According to HSE06 on r2SCAN geometries, amorphous SiO2 with one added Rh atom (charge 0, mean over cells' lowest sites) (remark: not checked against measurements; a learned potential made the glass) has a solution energy relative to a free rhodium atom of -1.01 eV.

According to PBEsol on r2SCAN geometries, magnesium in an interstitial position (Mg_i) in titanium(IV) carbide (space group #225) (remark: not checked against measurements; it pushes an atom of C off its site) has a heat of solution of Mg from bulk magnesium of 7.10 eV.

At the r2SCAN on r2SCAN+rVV10 geometries level, one N2 molecule in hydrogenated amorphous SiCN with 39 atomic percent hydrogen (simulated as Si36N22C28H54) (at one cell's lowest site, centred 3 Å from the nearest atom of the undisturbed glass, closest contact N to H 2.77 Å) (remark: not checked against measurements; the glass is a bond-switching model) shows an incorporation energy relative to the isolated gas species (negative if bound) of -0.09 eV.

According to PBEsol on r2SCAN geometries, an interstitial Rh in fluorinated silica glass (SiOF) containing 7% F (charge 0, mean over cells' lowest sites) (remark: not checked against measurements; the glass is a bond-switching model) has a heat of solution relative to bulk Rh of 4.67 eV and a solution energy relative to a free rhodium atom of -2.00 eV.

According to optB86b-vdW on r2SCAN geometries, Al on Ti's site in TiSi2 (space group Fddd) (rich limits set by the pure elements or spontaneous vacancies, ignoring other compounds) (remark: not checked against measurements) has a heat of solution of bulk aluminum at the Ti-rich limit of 3.01 eV and a heat of solution of bulk aluminum at the Si-rich limit of 1.36 eV.

At the PBEsol on rescaled r2SCAN geometries level, bromine in an interstitial position (Br_i) in elemental ruthenium (space group #194) (most stable site, Br next to 4 Ru, Br taken from Br2 gas) (remark: not checked against measurements; the small cell strains the interstitial, raising its energy) shows a heat of solution without zero-point correction of 9.37 eV and an impurity solution energy after r2SCAN zero-point correction of 9.43 eV.

According to DFT (r2SCAN), amorphous Ti47N33O20 with one added Rh atom (relaxed from the largest voids, mean over sites) (remark: not checked against measurements; a learned potential made the glass; the glass settled further at some sites) has a heat of solution relative to bulk Rh of 1.01 eV.

According to DFT (r2SCAN), ruthenium substituting for nitrogen (Ru_N) in molybdenum mononitride (space group #62) (remark: not checked against measurements; the perfect host can distort, which makes this less sure) has an E_sol(Ru) vs. bulk Ru and N2 of 7.03 eV.

At the DFT (r2SCAN) level, an extra Na atom in amorphous ZrO2 (charge +1, Fermi level at mid-gap, mean over cells' lowest sites) (remark: not checked against measurements; a learned potential made the glass) shows a heat of solution relative to bulk Na of -2.32 eV and a solution energy relative to a free sodium atom of -3.40 eV.

At the PBEsol on r2SCAN geometries level, amorphous Si3N4 with one added La atom (charge 0, mean over cells' lowest sites) (remark: not checked against measurements; a learned potential made the glass; the guest binds to a flaw of the glass in some cells; charge or spin leaves the guest in some cells) shows a heat of solution relative to bulk La of -1.15 eV and a solution energy relative to a free lanthanum atom of -5.89 eV.

According to PBEsol on r2SCAN geometries, an interstitial In atom in a-SiO2 with an OH:Si ratio of 1:6 (charge +1, Fermi level at mid-gap, mean over cells' lowest sites) (remark: not checked against measurements; the glass is a bond-switching model) has a heat of solution relative to bulk In of 0.27 eV and a solution energy relative to a free indium atom of -2.46 eV.

According to DFT (r2SCAN), ruthenium substituting for titanium (Ru_Ti) in pentatitanium trisilicide (space group #193) (the lowest of the inequivalent sites) (remark: not checked against measurements) has an E_sol(Ru), μ_Ru = E_bulk(Ru), μ_Ti = E_bulk(Ti) of -0.07 eV.

According to DFT (r2SCAN), the V_Al–O complex in gold dialuminide (space group #225) (O next to 3 Al, one Au atom moved from its own site to a site of Al, including the vacancy's formation, O taken from O2 gas, removed Al referred to the pure element) (remark: not checked against measurements) has a heat of solution without zero-point correction of -0.88 eV and a dissolution energy including zero-point vibrational energy of -0.85 eV.

At the RPBE on rescaled r2SCAN geometries level, one sulfur atom captured by a single vacancy in wolfram (space group #229) (S next to 9 W, including the vacancy's formation, S taken from S2 gas) (remark: not checked against measurements) shows a heat of solution without zero-point correction of 2.02 eV and an impurity solution energy after r2SCAN zero-point correction of 2.03 eV.

According to RPBE on r2SCAN geometries, aluminum substituting for nitrogen (Al_N) in tantalum(III) nitride (space group #187) (rich limits set by the pure elements or spontaneous vacancies, ignoring other compounds) (remark: not checked against measurements; may not be converged with the cell's size) has a heat of solution of bulk aluminum at the Ta-rich limit of 6.72 eV and a heat of solution of bulk aluminum at the N-rich limit of 8.61 eV.

According to DFT (r2SCAN), a single In impurity in organosilicate low-k glass (SiCOH) with one methyl group for each three Si (charge +2, Fermi level at mid-gap, mean over cells' lowest sites) (remark: not checked against measurements; the glass is a bond-switching model) has a heat of solution relative to bulk In of 4.32 eV and a solution energy relative to a free indium atom of 1.92 eV.